When Si-C bond breaking by HF in the water-solvated SiF3-CH3 cluster model of a low-permittivity organosilicate (3 added explicit waters, c(etchant) = 1 mol/L, along the associative path) is calculated with ωB97M-V/SMD//B3LYP-D4 (remark: this method missed its lab check), the contribution of the gas-phase electronic energy to Δ‡G at T = 25 °C is 119.3 kJ mol⁻¹, the solvation contribution to the Gibbs free energy of activation (implicit solvent, 25 °C) is -25.6 kJ mol⁻¹, the zero-point energy contribution to the Gibbs free energy of activation at 25 °C is -1.0 kJ mol⁻¹, the thermal enthalpy contribution to the Gibbs free energy of activation at 25 °C is 0.1 kJ mol⁻¹ and the −TΔS‡ at 25 °C is 48.7 kJ mol⁻¹.
When the scission by HF(aq) with HCl(aq) of the Si–N bond in the Si(NHSiH3)2(OH)-NHSiH3 cluster model of SiN_x (with 3 extra water molecules treated explicitly, 1 mol L⁻¹ preassembled etchant, via an associative pathway) is calculated with ωB97M-V/SMD//B3LYP-D4 (remark: this method missed its lab check; ωB97M-V's Si-N barriers are far below those from measured etch rates), the contribution of the gas-phase electronic energy to Δ‡G at T = 25 °C is 69.0 kJ mol⁻¹, the solvation contribution to the Gibbs free energy of activation (implicit solvent, 25 °C) is -55.0 kJ mol⁻¹, the zero-point energy contribution to the Gibbs free energy of activation at 25 °C is 5.9 kJ mol⁻¹, the thermal enthalpy contribution to the Gibbs free energy of activation at 25 °C is -4.5 kJ mol⁻¹ and the −TΔS‡ at 25 °C is 12.1 kJ mol⁻¹.
When the aqueous cleavage of the Hf-O bond of Hf(OH)3-OSi(OH)3 (a cluster model of a silicate of Hf) by water (hydrolysis in pure water, 3 additional explicit water molecules) is calculated with ωB97M-V/SMD//B3LYP-D4 (remark: this method missed its lab check; the metal has fewer neighbors than in many solids, so may react far more easily than its film; the metal may hold too few waters; ωB97M-V's barriers on metals are below measured ones; forms with a further bridge, which can be much lower, were left out), the contribution of the gas-phase electronic energy to Δ‡G at T = 25 °C is 74.5 kJ mol⁻¹, the solvation contribution to the Gibbs free energy of activation (implicit solvent, 25 °C) is -17.3 kJ mol⁻¹, the zero-point energy contribution to the Gibbs free energy of activation at 25 °C is -4.6 kJ mol⁻¹, the thermal enthalpy contribution to the Gibbs free energy of activation at 25 °C is -2.9 kJ mol⁻¹ and the −TΔS‡ at 25 °C is 4.8 kJ mol⁻¹.
We ran ωB97M-V/SMD//B3LYP-D4 on the Si–O bond-breaking reaction in aqueous HF2⁻ etching of strained SiO2, modeled at SiF2-O in the ring cluster SiF2O(SiH2O) (3 added explicit waters, c(etchant) = 1 mol/L, along the associative path) (remark: this method missed its lab check) and found that its contribution of the gas-phase electronic energy to Δ‡G at T = 25 °C is 103.0 kJ mol⁻¹, its solvation contribution to the Gibbs free energy of activation (implicit solvent, 25 °C) is -69.4 kJ mol⁻¹, its zero-point energy contribution to the Gibbs free energy of activation at 25 °C is -3.2 kJ mol⁻¹, its thermal enthalpy contribution to the Gibbs free energy of activation at 25 °C is -3.5 kJ mol⁻¹ and its −TΔS‡ at 25 °C is 8.4 kJ mol⁻¹.
We ran ωB97M-V/SMD//B3LYP-D4 on the aqueous Si(OH)3-H + HF2⁻ reaction (Si-H bond broken) (3 added explicit waters, c(etchant) = 1 mol/L, along the associative path) (remark: this method missed its lab check) and found that its contribution of the gas-phase electronic energy to Δ‡G at T = 25 °C is -70.3 kJ mol⁻¹, its solvation contribution to the Gibbs free energy of activation (implicit solvent, 25 °C) is 65.4 kJ mol⁻¹, its zero-point energy contribution to the Gibbs free energy of activation at 25 °C is 7.8 kJ mol⁻¹, its thermal enthalpy contribution to the Gibbs free energy of activation at 25 °C is -2.1 kJ mol⁻¹ and its −TΔS‡ at 25 °C is 55.3 kJ mol⁻¹.
We ran ωB97M-V/SMD//B3LYP-D4 on the aqueous cleavage of the Si-F bond of Si(OSiH3)3-F (a cluster model of fluorinated SiO2) by H3PO4 (3 added explicit waters, c(etchant) = 1 mol/L, along the associative path) (remark: this method missed its lab check) and found that its contribution of the gas-phase electronic energy to Δ‡G at T = 25 °C is -83.8 kJ mol⁻¹, its solvation contribution to the Gibbs free energy of activation (implicit solvent, 25 °C) is 76.9 kJ mol⁻¹, its zero-point energy contribution to the Gibbs free energy of activation at 25 °C is 9.8 kJ mol⁻¹, its thermal enthalpy contribution to the Gibbs free energy of activation at 25 °C is -8.2 kJ mol⁻¹ and its −TΔS‡ at 25 °C is 78.4 kJ mol⁻¹.
When the aqueous cleavage of the Al-N bond of Al(OH)2(H2O)-NHAl(OH)2(H2O) (a cluster model of AlN) by H3PO4 (3 further explicit waters, etchant at 1 mol/L, a path on which the metal first binds the new group) is calculated with ωB97M-V/SMD//B3LYP-D4 (remark: this method missed its lab check; the metal has fewer neighbors than in many solids, so may react far more easily than its film; the metal may hold too few waters; ωB97M-V's barriers on metals are below measured ones; forms with a further bridge, which can be much lower, were left out), the contribution of the gas-phase electronic energy to Δ‡G at T = 25 °C is 27.6 kJ mol⁻¹, the solvation contribution to the Gibbs free energy of activation (implicit solvent, 25 °C) is 47.1 kJ mol⁻¹, the zero-point energy contribution to the Gibbs free energy of activation at 25 °C is -16.5 kJ mol⁻¹, the thermal enthalpy contribution to the Gibbs free energy of activation at 25 °C is 2.1 kJ mol⁻¹ and the −TΔS‡ at 25 °C is -5.7 kJ mol⁻¹.
We ran ωB97M-V/SMD//B3LYP-D4 on the aqueous cleavage of the Si-O bond of Si(CH3)3-OSiH3 (a cluster model of a low-k organosilicate) by water (helped by NH3) (3 further explicit waters, etchant at 1 mol/L, direct path with no adduct) (remark: this method missed its lab check) and found that its contribution of the gas-phase electronic energy to Δ‡G at T = 25 °C is 39.5 kJ mol⁻¹, its solvation contribution to the Gibbs free energy of activation (implicit solvent, 25 °C) is -4.8 kJ mol⁻¹, its zero-point energy contribution to the Gibbs free energy of activation at 25 °C is 2.8 kJ mol⁻¹, its thermal enthalpy contribution to the Gibbs free energy of activation at 25 °C is -1.0 kJ mol⁻¹ and its −TΔS‡ at 25 °C is 56.9 kJ mol⁻¹.
We ran ωB97M-V/SMD//B3LYP-D4 on the aqueous cleavage of the Ge-Si bond of GeH2(OH)-SiH3 (a cluster model of SiGe) by HF (3 further explicit waters, etchant at 1 mol/L, direct path with no adduct) (remark: this method missed its lab check; ωB97M-V's barriers for Ge and SiGe are far above those from measured etch rates) and found that its contribution of the gas-phase electronic energy to Δ‡G at T = 25 °C is 169.7 kJ mol⁻¹, its solvation contribution to the Gibbs free energy of activation (implicit solvent, 25 °C) is -50.8 kJ mol⁻¹, its zero-point energy contribution to the Gibbs free energy of activation at 25 °C is -11.3 kJ mol⁻¹, its thermal enthalpy contribution to the Gibbs free energy of activation at 25 °C is 3.2 kJ mol⁻¹ and its −TΔS‡ at 25 °C is 39.5 kJ mol⁻¹.
We ran ωB97M-V/SMD//B3LYP-D4 on the reaction of the HF2⁻ anion with Zr(OH)3–OZr(OH)3 (model compound for ZrO2) that cleaves the Zr–O linkage in water (pathway with the entering group first bound to the metal, at 1 M etchant with 3 more explicit waters) (remark: this method missed its lab check; the metal has fewer neighbors than in many solids, so may react far more easily than its film; the metal may hold too few waters; ωB97M-V's barriers on metals are below measured ones; forms with a further bridge, which can be much lower, were left out) and found that its contribution of the gas-phase electronic energy to Δ‡G at T = 25 °C is 71.3 kJ mol⁻¹, its solvation contribution to the Gibbs free energy of activation (implicit solvent, 25 °C) is -10.8 kJ mol⁻¹, its zero-point energy contribution to the Gibbs free energy of activation at 25 °C is -7.6 kJ mol⁻¹, its thermal enthalpy contribution to the Gibbs free energy of activation at 25 °C is 0.3 kJ mol⁻¹ and its −TΔS‡ at 25 °C is -1.7 kJ mol⁻¹.
When the aqueous cleavage of the Si-N bond of Si(NH2)3-N(CH3)SiH3 (a cluster model of SiCN) by HF2⁻ (3 further explicit waters, etchant at 1 mol/L, associative path) is calculated with ωB97M-V/SMD//B3LYP-D4 (remark: this method missed its lab check; probably overstates the barrier, as another protonated group would leave first; ωB97M-V's Si-N barriers are far below those from measured etch rates), the contribution of the gas-phase electronic energy to Δ‡G at T = 25 °C is 85.4 kJ mol⁻¹, the solvation contribution to the Gibbs free energy of activation (implicit solvent, 25 °C) is -22.1 kJ mol⁻¹, the zero-point energy contribution to the Gibbs free energy of activation at 25 °C is -4.0 kJ mol⁻¹, the thermal enthalpy contribution to the Gibbs free energy of activation at 25 °C is -0.8 kJ mol⁻¹ and the −TΔS‡ at 25 °C is 4.0 kJ mol⁻¹.
When the aqueous reaction in which the HO2⁻ anion oxidizes the germanium–silicon bond of the SiGe model cluster Ge(SiH3)(OH)2-SiH3 (additional explicit waters: none, etchant: 1 mol/L, oxidation mechanism: stepwise) is calculated with ωB97M-V/SMD//B3LYP-D4 (remark: this method missed its lab check; with so few waters the separated reactants lie too high, so the etchant seems too reactive; ωB97M-V's barriers for Ge and SiGe are far above those from measured etch rates), the contribution of the gas-phase electronic energy to Δ‡G at T = 25 °C is 67.3 kJ mol⁻¹, the solvation contribution to the Gibbs free energy of activation (implicit solvent, 25 °C) is -19.3 kJ mol⁻¹, the zero-point energy contribution to the Gibbs free energy of activation at 25 °C is -8.2 kJ mol⁻¹, the thermal enthalpy contribution to the Gibbs free energy of activation at 25 °C is 2.4 kJ mol⁻¹ and the −TΔS‡ at 25 °C is -5.3 kJ mol⁻¹.
When the aqueous cleavage of the Si-C bond of Si(OH)3-CH2SiH3 (a cluster model of SiC or SiCO) by OH⁻ with N(CH3)4⁺ (3 further explicit waters, etchant at 1 mol/L, its parts already together, associative path) is calculated with ωB97M-V/SMD//B3LYP-D4 (remark: this method missed its lab check), the contribution of the gas-phase electronic energy to Δ‡G at T = 25 °C is 135.0 kJ mol⁻¹, the solvation contribution to the Gibbs free energy of activation (implicit solvent, 25 °C) is -33.6 kJ mol⁻¹, the zero-point energy contribution to the Gibbs free energy of activation at 25 °C is -0.4 kJ mol⁻¹, the thermal enthalpy contribution to the Gibbs free energy of activation at 25 °C is -2.0 kJ mol⁻¹ and the −TΔS‡ at 25 °C is 5.3 kJ mol⁻¹.
We ran ωB97M-V/SMD//B3LYP-D4 on the reaction of the HF2⁻ anion with SiH(GeH3)(SiH3)–GeH3 (model compound for SiGe) that cleaves the Si–Ge linkage in water (3 added explicit waters, c(etchant) = 1 mol/L, along the associative path) (remark: this method missed its lab check; ωB97M-V's barriers for Ge and SiGe are far above those from measured etch rates) and found that its contribution of the gas-phase electronic energy to Δ‡G at T = 25 °C is -0.8 kJ mol⁻¹, its solvation contribution to the Gibbs free energy of activation (implicit solvent, 25 °C) is 53.2 kJ mol⁻¹, its zero-point energy contribution to the Gibbs free energy of activation at 25 °C is -9.0 kJ mol⁻¹, its thermal enthalpy contribution to the Gibbs free energy of activation at 25 °C is 3.1 kJ mol⁻¹ and its −TΔS‡ at 25 °C is 48.4 kJ mol⁻¹.
When the splitting of the silicon model compound Si(OH)3-SiH3 at the Si-Si bond by the HF2⁻ anion in water (4 added explicit waters, c(etchant) = 1 mol/L, along the associative path) is calculated with ωB97M-V/SMD//B3LYP-D4 (remark: this method missed its lab check), the contribution of the gas-phase electronic energy to Δ‡G at T = 25 °C is -96.9 kJ mol⁻¹, the solvation contribution to the Gibbs free energy of activation (implicit solvent, 25 °C) is 94.4 kJ mol⁻¹, the zero-point energy contribution to the Gibbs free energy of activation at 25 °C is 3.1 kJ mol⁻¹, the thermal enthalpy contribution to the Gibbs free energy of activation at 25 °C is 0.9 kJ mol⁻¹ and the −TΔS‡ at 25 °C is 48.3 kJ mol⁻¹.
We ran ωB97M-V/SMD//B3LYP-D4 on the aqueous cleavage of the Si-O bond of Si(OSiH3)F2-OSiH3 (a cluster model of SiO2) by H3PO4 with H3O⁺ (3 further explicit waters, etchant at 1 mol/L, its parts already together, associative path) (remark: this method missed its lab check) and found that its contribution of the gas-phase electronic energy to Δ‡G at T = 25 °C is -23.8 kJ mol⁻¹, its solvation contribution to the Gibbs free energy of activation (implicit solvent, 25 °C) is 18.9 kJ mol⁻¹, its zero-point energy contribution to the Gibbs free energy of activation at 25 °C is 6.2 kJ mol⁻¹, its thermal enthalpy contribution to the Gibbs free energy of activation at 25 °C is -1.7 kJ mol⁻¹ and its −TΔS‡ at 25 °C is 62.2 kJ mol⁻¹.
We ran ωB97M-V/SMD//B3LYP-D4 on the splitting of the silicon–fluorine bond of Si(SiH3)3–F (a cluster mimicking silicon etched with a halogen) by OH⁻ in water (no further explicit waters, etchant at 1 mol/L, associative path) (remark: this method missed its lab check; with so few waters the separated reactants lie too high, so the etchant seems too reactive) and found that its contribution of the gas-phase electronic energy to Δ‡G at T = 25 °C is 45.6 kJ mol⁻¹, its solvation contribution to the Gibbs free energy of activation (implicit solvent, 25 °C) is -17.6 kJ mol⁻¹, its zero-point energy contribution to the Gibbs free energy of activation at 25 °C is 1.5 kJ mol⁻¹, its thermal enthalpy contribution to the Gibbs free energy of activation at 25 °C is -2.0 kJ mol⁻¹ and its −TΔS‡ at 25 °C is 3.3 kJ mol⁻¹.
When H3PO4-assisted hydrolysis of the Si–N bond of SiF-NH at a corner of the Si4(NH)6 cage (silicon nitride cluster model, other corners H-terminated) in aqueous solution (3 added explicit waters, c(etchant) = 1 mol/L, along the associative path) is calculated with ωB97M-V/SMD//B3LYP-D4 (remark: this method missed its lab check; ωB97M-V's Si-N barriers are far below those from measured etch rates), the contribution of the gas-phase electronic energy to Δ‡G at T = 25 °C is -12.6 kJ mol⁻¹, the solvation contribution to the Gibbs free energy of activation (implicit solvent, 25 °C) is -23.5 kJ mol⁻¹, the zero-point energy contribution to the Gibbs free energy of activation at 25 °C is 7.6 kJ mol⁻¹, the thermal enthalpy contribution to the Gibbs free energy of activation at 25 °C is 4.4 kJ mol⁻¹ and the −TΔS‡ at 25 °C is 47.2 kJ mol⁻¹.
When the aqueous cleavage of the Si-O bond of Si(CH3)(OH)2-OSiH3 (a cluster model of a low-k organosilicate) by NH2OH (by its O) (3 further explicit waters, etchant at 1 mol/L, associative path) is calculated with ωB97M-V/SMD//B3LYP-D4 (remark: this method missed its lab check), the contribution of the gas-phase electronic energy to Δ‡G at T = 25 °C is 62.2 kJ mol⁻¹, the solvation contribution to the Gibbs free energy of activation (implicit solvent, 25 °C) is -31.0 kJ mol⁻¹, the zero-point energy contribution to the Gibbs free energy of activation at 25 °C is 11.1 kJ mol⁻¹, the thermal enthalpy contribution to the Gibbs free energy of activation at 25 °C is -3.9 kJ mol⁻¹ and the −TΔS‡ at 25 °C is 60.5 kJ mol⁻¹.
When the rupture of the Si–N linkage of Si(NHSiH3)2(OH)–NHSiH3 (a molecular model of silicon nitride) on reaction with the F⁻ ion in water (3 added explicit waters, c(etchant) = 1 mol/L, along the associative path) is calculated with ωB97M-V/SMD//B3LYP-D4 (remark: this method missed its lab check; ωB97M-V's Si-N barriers are far below those from measured etch rates), the contribution of the gas-phase electronic energy to Δ‡G at T = 25 °C is -83.6 kJ mol⁻¹, the solvation contribution to the Gibbs free energy of activation (implicit solvent, 25 °C) is 64.8 kJ mol⁻¹, the zero-point energy contribution to the Gibbs free energy of activation at 25 °C is 17.8 kJ mol⁻¹, the thermal enthalpy contribution to the Gibbs free energy of activation at 25 °C is -6.5 kJ mol⁻¹ and the −TΔS‡ at 25 °C is 72.5 kJ mol⁻¹.
When Si-Si bond cleavage in SiH2(OH)-SiH3 (a cluster model of silicon) by F⁻ in aqueous solution (3 added explicit waters, c(etchant) = 1 mol/L, along the associative path) is calculated with ωB97M-V/SMD//B3LYP-D4 (remark: this method missed its lab check), the contribution of the gas-phase electronic energy to Δ‡G at T = 25 °C is -85.6 kJ mol⁻¹, the solvation contribution to the Gibbs free energy of activation (implicit solvent, 25 °C) is 73.0 kJ mol⁻¹, the zero-point energy contribution to the Gibbs free energy of activation at 25 °C is 8.0 kJ mol⁻¹, the thermal enthalpy contribution to the Gibbs free energy of activation at 25 °C is -2.3 kJ mol⁻¹ and the −TΔS‡ at 25 °C is 55.2 kJ mol⁻¹.
When the aqueous cleavage of the Si-N bond of Si(NH2)2(OH)-NHSiH3 (a cluster model of silicon nitride) by water (3 further explicit waters, in pure water, associative path) is calculated with ωB97M-V/SMD//B3LYP-D4 (remark: this method missed its lab check; ωB97M-V's Si-N barriers are far below those from measured etch rates), the contribution of the gas-phase electronic energy to Δ‡G at T = 25 °C is 94.3 kJ mol⁻¹, the solvation contribution to the Gibbs free energy of activation (implicit solvent, 25 °C) is -87.3 kJ mol⁻¹, the zero-point energy contribution to the Gibbs free energy of activation at 25 °C is 10.9 kJ mol⁻¹, the thermal enthalpy contribution to the Gibbs free energy of activation at 25 °C is 0.8 kJ mol⁻¹ and the −TΔS‡ at 25 °C is 40.0 kJ mol⁻¹.
When the aqueous cleavage of the Al-O bond of Al(OH)2(H2O)-OSi(OH)3 (a cluster model of a silicate of Al) by H2O2 (keeping its O-O bond) (3 further explicit waters, etchant at 1 mol/L, a path on which the metal first binds the new group) is calculated with ωB97M-V/SMD//B3LYP-D4 (remark: this method missed its lab check; the metal has fewer neighbors than in many solids, so may react far more easily than its film; the metal may hold too few waters; ωB97M-V's barriers on metals are below measured ones; forms with a further bridge, which can be much lower, were left out), the contribution of the gas-phase electronic energy to Δ‡G at T = 25 °C is 59.7 kJ mol⁻¹, the solvation contribution to the Gibbs free energy of activation (implicit solvent, 25 °C) is -7.9 kJ mol⁻¹, the zero-point energy contribution to the Gibbs free energy of activation at 25 °C is 1.8 kJ mol⁻¹, the thermal enthalpy contribution to the Gibbs free energy of activation at 25 °C is -3.1 kJ mol⁻¹ and the −TΔS‡ at 25 °C is 6.9 kJ mol⁻¹.
We ran ωB97M-V/SMD//B3LYP-D4 on hydrolysis of the Si–N bond in the silicon nitride cluster model Si(NHSiH3)2(OH)-NHSiH3 by water in aqueous solution (3 additional explicit water molecules, pure water, direct pathway without an adduct) (remark: this method missed its lab check; ωB97M-V's Si-N barriers are far below those from measured etch rates) and found that its contribution of the gas-phase electronic energy to Δ‡G at T = 25 °C is 59.1 kJ mol⁻¹, its solvation contribution to the Gibbs free energy of activation (implicit solvent, 25 °C) is -13.4 kJ mol⁻¹, its zero-point energy contribution to the Gibbs free energy of activation at 25 °C is 7.7 kJ mol⁻¹, its thermal enthalpy contribution to the Gibbs free energy of activation at 25 °C is -2.1 kJ mol⁻¹ and its −TΔS‡ at 25 °C is 48.7 kJ mol⁻¹.
When the aqueous cleavage of the Ga-N bond of [Ga(OH)3-NH2]⁻ (a cluster model of GaN in an alkali) by F⁻ (pathway with the entering group first bound to the metal, at 1 M etchant with 3 more explicit waters) is calculated with ωB97M-V/SMD//B3LYP-D4 (remark: this method missed its lab check; continuum solvation is poor at so high a charge; the metal has fewer neighbors than in many solids, so may react far more easily than its film; the metal may hold too few waters; ωB97M-V's barriers on metals are below measured ones), the contribution of the gas-phase electronic energy to Δ‡G at T = 25 °C is 230.6 kJ mol⁻¹, the solvation contribution to the Gibbs free energy of activation (implicit solvent, 25 °C) is -261.5 kJ mol⁻¹, the zero-point energy contribution to the Gibbs free energy of activation at 25 °C is 17.3 kJ mol⁻¹, the thermal enthalpy contribution to the Gibbs free energy of activation at 25 °C is -7.6 kJ mol⁻¹ and the −TΔS‡ at 25 °C is 68.7 kJ mol⁻¹.
When Si–O bond cleavage in SiF3-OSi(OH)F2 (a cluster model of SiO2) by HF in aqueous solution (3 added explicit waters, c(etchant) = 1 mol/L, along the associative path) is calculated with ωB97M-V/SMD//B3LYP-D4 (remark: this method missed its lab check), the contribution of the gas-phase electronic energy to Δ‡G at T = 25 °C is 0.1 kJ mol⁻¹, the solvation contribution to the Gibbs free energy of activation (implicit solvent, 25 °C) is -38.7 kJ mol⁻¹, the zero-point energy contribution to the Gibbs free energy of activation at 25 °C is 4.3 kJ mol⁻¹, the thermal enthalpy contribution to the Gibbs free energy of activation at 25 °C is -1.1 kJ mol⁻¹ and the −TΔS‡ at 25 °C is 56.2 kJ mol⁻¹.
When HF-induced Si–Si bond scission in the silicon model cluster Si(SiH3)F2–SiH3 in the aqueous phase (3 added explicit waters, c(etchant) = 1 mol/L, along the associative path) is calculated with ωB97M-V/SMD//B3LYP-D4 (remark: this method missed its lab check), the contribution of the gas-phase electronic energy to Δ‡G at T = 25 °C is 123.4 kJ mol⁻¹, the solvation contribution to the Gibbs free energy of activation (implicit solvent, 25 °C) is -97.2 kJ mol⁻¹, the zero-point energy contribution to the Gibbs free energy of activation at 25 °C is -5.8 kJ mol⁻¹, the thermal enthalpy contribution to the Gibbs free energy of activation at 25 °C is 1.3 kJ mol⁻¹ and the −TΔS‡ at 25 °C is 48.0 kJ mol⁻¹.
When Si–N bond cleavage by aqueous OH⁻ in the silicon nitride cluster model Si(NH2)2F-NHSiH3 (no further explicit waters, etchant at 1 mol/L, associative path) is calculated with ωB97M-V/SMD//B3LYP-D4 (remark: this method missed its lab check; with so few waters the separated reactants lie too high, so the etchant seems too reactive; ωB97M-V's Si-N barriers are far below those from measured etch rates), the contribution of the gas-phase electronic energy to Δ‡G at T = 25 °C is 78.9 kJ mol⁻¹, the solvation contribution to the Gibbs free energy of activation (implicit solvent, 25 °C) is 6.9 kJ mol⁻¹, the zero-point energy contribution to the Gibbs free energy of activation at 25 °C is -9.9 kJ mol⁻¹, the thermal enthalpy contribution to the Gibbs free energy of activation at 25 °C is 0.2 kJ mol⁻¹ and the −TΔS‡ at 25 °C is -2.7 kJ mol⁻¹.
We ran ωB97M-V/SMD//B3LYP-D4 on the wet-etch step in which aqueous F⁻ breaks the Si-Ge bond of the SiGe cluster model Si(GeH3)3-GeH3 (3 added explicit waters, c(etchant) = 1 mol/L, along the associative path) (remark: this method missed its lab check; ωB97M-V's barriers for Ge and SiGe are far above those from measured etch rates) and found that its contribution of the gas-phase electronic energy to Δ‡G at T = 25 °C is -26.6 kJ mol⁻¹, its solvation contribution to the Gibbs free energy of activation (implicit solvent, 25 °C) is 83.9 kJ mol⁻¹, its zero-point energy contribution to the Gibbs free energy of activation at 25 °C is -9.7 kJ mol⁻¹, its thermal enthalpy contribution to the Gibbs free energy of activation at 25 °C is 0.2 kJ mol⁻¹ and its −TΔS‡ at 25 °C is 56.8 kJ mol⁻¹.
When the aqueous oxidation of the Si-Si bond of SiH3-SiH3 (a cluster model of silicon) by H2O2 with NH3 (3 further explicit waters, etchant at 1 mol/L, its parts already together, multistep oxidation) is calculated with ωB97M-V/SMD//B3LYP-D4 (remark: this method missed its lab check), the contribution of the gas-phase electronic energy to Δ‡G at T = 25 °C is 47.4 kJ mol⁻¹, the solvation contribution to the Gibbs free energy of activation (implicit solvent, 25 °C) is -14.5 kJ mol⁻¹, the zero-point energy contribution to the Gibbs free energy of activation at 25 °C is 5.1 kJ mol⁻¹, the thermal enthalpy contribution to the Gibbs free energy of activation at 25 °C is 0.8 kJ mol⁻¹ and the −TΔS‡ at 25 °C is 47.4 kJ mol⁻¹.
We ran ωB97M-V/SMD//B3LYP-D4 on the aqueous cleavage of the B-N bond of B(OH)2-NHSiH3 (a cluster model of SiBN) by HF with H3O⁺ (3 further explicit waters, etchant at 1 mol/L, its parts already together, associative path) (remark: this method missed its lab check) and found that its contribution of the gas-phase electronic energy to Δ‡G at T = 25 °C is -72.0 kJ mol⁻¹, its solvation contribution to the Gibbs free energy of activation (implicit solvent, 25 °C) is 36.7 kJ mol⁻¹, its zero-point energy contribution to the Gibbs free energy of activation at 25 °C is 14.4 kJ mol⁻¹, its thermal enthalpy contribution to the Gibbs free energy of activation at 25 °C is -0.5 kJ mol⁻¹ and its −TΔS‡ at 25 °C is 55.2 kJ mol⁻¹.
We ran ωB97M-V/SMD//B3LYP-D4 on the attack of an F⁻ ion on GeH(GeH3)2–H (a cluster mimicking germanium) with Ge–H bond cleavage under aqueous conditions (extra explicit H2O: 4, etchant: 1 mol/L, pathway: direct, no adduct) (remark: this method missed its lab check; ωB97M-V's barriers for Ge and SiGe are far above those from measured etch rates) and found that its contribution of the gas-phase electronic energy to Δ‡G at T = 25 °C is 76.0 kJ mol⁻¹, its solvation contribution to the Gibbs free energy of activation (implicit solvent, 25 °C) is 45.7 kJ mol⁻¹, its zero-point energy contribution to the Gibbs free energy of activation at 25 °C is -4.4 kJ mol⁻¹, its thermal enthalpy contribution to the Gibbs free energy of activation at 25 °C is 0.3 kJ mol⁻¹ and its −TΔS‡ at 25 °C is 53.3 kJ mol⁻¹.